DFT results

Be3Ni6Si [P4/mmm], temperature: 700 / PET-MAD, anharmonic (SCPH) (on a structure that the potential relaxed and DFT didn't) / lowest static frequency in the superlattice at 700 K by SCPH in a learned potential 47 cm⁻¹ / static frequency of the softest mode that doubles the cell at 700 K by SCPH in a learned potential 47 cm⁻¹ / static frequency of the lowest optical mode at Γ at 700 K by SCPH in a learned potential 91 cm⁻¹ / anharmonicity σ at 700 K by SCPH in a learned potential 0.28 / volume at 700 K by SCPH in a learned potential 9.62 Å³ per atom / vibrational free energy at 700 K by SCPH in a learned potential -103.7 meV per atom